As measured, Ca1 O1 (Fm-3m) has a shear modulus of 80.59 GPa (300 K), a Young's modulus of 200 GPa (ceramic), a Poisson's ratio of 0.223 (rock salt, 273 K, Hill average of single-crystal constants, ultrasonic pulse), a density of 3.4 g/cm³ (lime, cubic) and a bulk modulus of 112 GPa (298 K, isothermal). DFT-r2SCAN predicts that Ca1 O1 has a shear modulus of 82.0 GPa, a Young's modulus of 200 GPa, a Poisson ratio of 0.22, a density of 3.38 g/cm³, a hydrostatic bulk modulus of 117 GPa and a universal anisotropy index of 0.01.
DFT-r2SCAN predicts that LaPd6Au5 (Immm) has a resistivity times mean free path along worst axis of 28.4 ×10⁻¹⁶ Ω m².
r2SCAN+rVV10 shifted to the HSE06 gap predicts that Sn(IO3)4 (P-1) has a refractive index at long wavelengths of 2.04, an electronic permittivity of 4.17, a refractive index at 589 nm of 2.10, a birefringence at long wavelengths of 0.151, a birefringence at 589 nm of 0.169 and a Abbe number of 24.
DFT-HSE06 gives rhombohedral Co1 Cr2 O6 Ti1 (No. 146) a sizes of the largest moments within atomic spheres (Co) of 2.55 μB and a sizes of the largest moments within atomic spheres (Cr) of 2.49 μB.
DFT-r2SCAN predicts that Ni2Rh2IrPt2 (C2/m) has an electrons per atom (filled shells, Pt 5d) of 8.9 and a band centre from the Fermi level (filled shells, Pt 5d) of -3.91 eV.
DFT-r2SCAN gives Ba2In2O5 (C2/c) an elastic constant (C11) of 197 GPa, an elastic constant (C12) of 81.8 GPa, an elastic constant (C13) of 66.7 GPa, an elastic constant (C22) of 149 GPa, an elastic constant (C23) of 73.2 GPa and an elastic constant (C33) of 176 GPa.
DFT-r2SCAN gives tetragonal As1 Ca1 Pt1 (No. 109) a states at the Fermi level per eV per atom of its element (Ca 3d) of 0.15, a states at the Fermi level per eV per atom of its element (Pt 5d) of 0.27, a states at the Fermi level per eV per atom of its element (As 4s) of 0.021 and a states at the Fermi level per eV per atom of its element (As 4p) of 0.37.
DFT-r2SCAN gives orthorhombic Ga1 S1 Y2 (No. 63) an interband ε2 (0.5 eV) of 29, an interband ε2 (0.75 eV) of 35, an interband ε2 (1 eV) of 27, an interband ε2 (1.25 eV) of 24, an interband ε2 (1.5 eV) of 16 and an interband ε2 (2 eV) of 9.4.
r2SCAN+rVV10 gives K2LiVSe4 (Fddd) a mean Bader basin volume (K) of 22.3 Å³, a mean Bader basin volume (Li) of 3.6 Å³, a mean Bader basin volume (V) of 10.7 Å³ and a mean Bader basin volume (Se) of 41.0 Å³.
DFT-HSE06 predicts that rhombohedral Co2 O24 P6 Te1 Ti3 (No. 146) has a calculated least direct gap of 1.72 eV and a calculated band gap with spin-orbit coupling of 1.72 eV.
DFT-r2SCAN predicts that YNiRuP2 (I-4m2) has a mean Bader charge (Y) of 1.72 e, a mean Bader charge (Ni) of 0.05 e, a mean Bader charge (Ru) of -0.34 e and a mean Bader charge (P) of -0.72 e.
DFT-r2SCAN gives orthorhombic Co2 Ir3 Ni1 (No. 65) a magnetisation of 0.13 T and a spin polarisation at Fermi level of -10 %.
DFT-r2SCAN predicts that orthorhombic Gd1 Sn2 (No. 63) has a log moment slope with log volume of 0.03 and a hydrostatic bulk modulus of 58.4 GPa.
DFT-r2SCAN gives monoclinic Ag1 Al1 Zn4 (No. 15) a states at the Fermi level per eV per atom of its element (Ag 4d) of 0.034, a states at the Fermi level per eV per atom of its element (Zn 3d) of 0.006 and a states at the Fermi level per eV per atom of its element (Al 3p) of 0.28.
DFT-r2SCAN gives hexagonal C1 Li1 Na1 O3 (No. 174) an energy above hull of 0.0 meV/atom, a cohesive energy of 5.08 eV/atom and a density of 2.31 g/cm³.
DFT-r2SCAN gives Ba2Y3Si2O8F5 (Pba2) a bulk modulus of 98 GPa.
DFT-r2SCAN gives the Mössbauer hyperfine parameters of 119Sn in rhombohedral Ba1 In2 Li2 Sn2 (No. 166) an isomer shift against CaSnO3 or SnO2 (Sn) of 2.09 mm/s, a quadrupole splitting (Sn) of 0.92 mm/s, a field gradient Vzz (Sn) of -11.2 ×10²¹ V/m² and a field gradient's asymmetry (Sn) of 0.00.
DFT-r2SCAN predicts that BaGa2O4 (C2) has an electrons per atom (filled shells, Ba 5p) of 5.9, a band centre from the valence band top (filled shells, Ba 5p) of -10.18 eV, an electrons per atom (filled shells, Ga 4s) of 0.5, a band centre from the valence band top (filled shells, Ga 4s) of -4.78 eV, an electrons per atom (filled shells, Ga 4p) of 0.8 and a band centre from the valence band top (filled shells, Ga 4p) of -2.61 eV.
DFT-r2SCAN gives La3Ir2O (C2/c) a nearest neighbours (La–O) of 2.33 Å and a nearest neighbours (Ir–Ir) of 2.66 Å.
DFT-r2SCAN gives tetragonal Hf2 Mg1 Sc1 (No. 99) an energy of formation of 0.03 eV per atom.
DFT-r2SCAN gives LiTl2InF6 (Fm-3m) a mean Bader charge (Li) of 0.93 e, a mean Bader charge (Tl) of 0.88 e, a mean Bader charge (In) of 2.16 e and a mean Bader charge (F) of -0.81 e.
DFT-r2SCAN predicts that the Mössbauer hyperfine parameters of 121Sb in monoclinic Fe1 Sb1 Y4 (No. 15) has an isomer shift against InSb (Sb) of 1.44 mm/s, a quadrupole coupling (Sb) of -4.66 mm/s, a field gradient Vzz (Sb) of 10.6 ×10²¹ V/m² and a field gradient's asymmetry (Sb) of 0.01.
DFT-r2SCAN gives Ca3Ga2Sn4 (C2/m) a plasma frequency of 2.25 eV, a rms Fermi velocity of 4.81 ×10⁵ m/s, a resistivity times mean free path of 51.9 ×10⁻¹⁶ Ω m², a lowest plasma frequency of 1.28 eV, a highest plasma frequency of 3.02 eV and a resistivity times mean free path along best axis of 32.6 ×10⁻¹⁶ Ω m².
DFT-r2SCAN gives Ba8PdAu2P (P2/m) a states at Fermi level with spin-orbit coupling of 0.73 per eV per atom.